First-principles data

## a parallel bilayer of InSe midway between AbbA BccB and AbbA CaaC stacking, under a vertical pressure of 1 GPa, sites lettered from the bottom, anions in capitals
rev-vdW-DF2 results
remark: not checked against measurements; sensitive to the choice of valence shells
energy (enthalpy) relative to AbbA BccB stacking: 31.94 meV per unit cell
distance from the top atomic plane of the lower layer to the bottom atomic plane of the upper layer: 2.970 angstrom